| Formula | Space group | System | Method | Remark | Result |
|---|---|---|---|---|---|
| CoPtSe4 | No. 10 | -3% [010] uniaxial strain | r2SCAN+rVV10 | - | lattice constant a 5.073 Å; lattice constant b 3.513 Å; lattice constant c 6.361 Å; density 8.350 g/cm³; mean distance to the nearest neighbour 2.389 Å; shortest distance from Co to its first shell of neighbours 2.368 Å |
| ordered Mg0.25Cd0.75Se0.25Te0.75 | No. 25 | +2% uniaxial deformation along [010], cell otherwise fixed | PBEsol | - | lowest optical phonon at the zone centre (negative if imaginary) 33.29 cm⁻¹ |
| S5SeZn6 | No. 189 | - | HSE06 | - | computed band gap 1.3 eV |
| BaLuTe2 | No. 166 | - | PBEsol | - | computed band gap 0.0 eV |
| ordered K0.5Rb0.5TlO | No. 8 | - | r2SCAN | - | mean distance from the Rb site to its 3 nearest neighbours 2.812 Å |
| CdCu4Sc | No. 216 | +1.2% (110) biaxial strain | r2SCAN | - | density of states within about 0.2 eV of the Fermi level 0.470 states/eV per atom; energy relative to the unstrained cell 2.971 meV/atom; mean in-plane stress, positive in tension 2.704 GPa |
| La6MoSe12 | No. 148 | - | PBEsol | doubtful: the gap is so narrow that the bands may be crossed or inverted | computed band gap 0.1 eV |
| Mg3O5Sr2 | No. 71 | +1.6% uniaxial deformation along [001], cell otherwise fixed | AK13 | - | computed smallest direct gap 3.646 eV |